the Ta-Cr-Ir compound Ta2CrIr in P4/mmm (at 16 GPa) was studied in r2SCAN (remark: without LO-TO splitting), where its maximum zone-center phonon frequency (no LO-TO splitting) equals 305 1/cm.
Within PET-OMat-S (machine-learned potential), the V-Cr-Mo compound V6Cr3Mo in Amm2 is found to have an E_form of -0.1 eV/atom.
CdHgZn2Se3Te in P1 was studied in LDA, where its Debye temperature Θ_D from the average sound velocity equals 206.7 K.
Within MACE-MPA-0 (machine-learned potential), Ba3SrSn2S8 in C2 is found to have a modulus of rigidity (Hill average) of 14.27 GPa, an E_Hill of 36.56 GPa, a highest Gamma-point phonon wavenumber of the calculated cell of 333.3 1/cm, an enthalpy of mixing ΔH_mix from the Ama2 end members Sr2SnS4 and Ba2SnS4 of -0.693 meV per atom, a Poisson's ratio (Hill) of 0.281 and a polycrystalline P-wave velocity of 3.480 km s⁻¹.